Computed values

Crystal; Symmetry; System; Method; Result
Li2Cu2CoO5; C2/m; -; r2SCAN+U; "theoretical density 5.49 g/cm3; decomposition energy (negative if stable) 80 meV/atom; total DOS at the Fermi energy 0.22 per eV per atom"
orthorhombic K2GeAs2; #72; -; Boltzmann equation in r2SCAN+rVV10; "BTE-calculated mean phonon thermal conductivity κ_ph at 300 K using the r²SCAN functional 1.49 W/(m·K); 300 K lattice thermal conductivity (LTC) in the lowest-κ direction from r2SCAN Boltzmann transport calculations 0.86 W/(m·K); ratio of maximum to minimum directional lattice thermal conductivity at 300 K from the Boltzmann transport equation with the r2SCAN functional 2.89"
orthorhombic Bi2RbF7; #35; -; r2SCAN meta-GGA; electron band mass 0.84 mₑ
hexagonal InTi2N; #194; -; DFT (PBEsol); "coherence length ξ of the defect-free superconductor 645 nm; electron–phonon coupling constant times mean square phonon energy 489 meV²; superconducting gap anisotropy on the Fermi surface 147 %; London penetration depth λ_L in the clean limit 72 nm; electron-phonon-coupling-weighted log-average phonon energy 27.5 meV"
LiTi2Zn2Al; P4/mmm; -; r2SCAN meta-GGA; "max. atomic moment 0.77 μ_B; magnetic polarization J 0.00 T; unsigned degree of spin polarisation at E_F 0.0 %; E(lowest non-FM order) − E(FM) -10 meV per magnetic atom"
tetragonal SnHg2Se4; #82; -; a fit to the RPA's screening (on r2SCAN's bands); inverse screening radius 1.18 Å⁻¹
monoclinic ZrNiSe2; #11; -; r2SCAN meta-GGA; E_form -1.11 eV/atom
orthorhombic Lu2KF7; #65; -; r2SCAN+rVV10; "theoretical density 5.48 g/cm3; decomposition energy (negative if stable) 54 meV/atom; energy of cohesion 5.78 eV/atom"
cubic ReWSb; #216; -; r2SCAN meta-GGA; E_form 0.31 eV/atom
orthorhombic Pd3Rb2Te4; #70; -; Slack's formula on r2SCAN's elastic constants; κ_lat at 300 K from Slack's equation 0.3 W/(m·K)
trigonal MoNb2Ti3; #156; -; r2SCAN meta-GGA; "theoretical density 6.94 g/cm3; decomposition energy (negative if stable) 36 meV/atom; energy of cohesion 5.44 eV/atom; total DOS at the Fermi energy 1.17 per eV per atom"
orthorhombic In2Ba3Ge2; #71; -; DFT (PBEsol); electron-phonon resistivity at 300 K 144.3 micro-ohm cm
orthorhombic ZnBi2O4; #23; -; HSE06 hybrid DFT; calculated direct band gap 3.36 eV
tetragonal Al3Ir4Mg; #123; -; r2SCAN meta-GGA; "theoretical density 13.27 g/cm3; decomposition energy (negative if stable) -15 meV/atom; total DOS at the Fermi energy 0.13 per eV per atom"
tetragonal digallium pentatelluride (Ga2Te5); #87; -; r2SCAN+rVV10; E_form -0.29 eV/atom
half-Heusler PdTiSb; -; compare: mixture; RPBE; DFT-RPBE band gap energy E_g 0.00 eV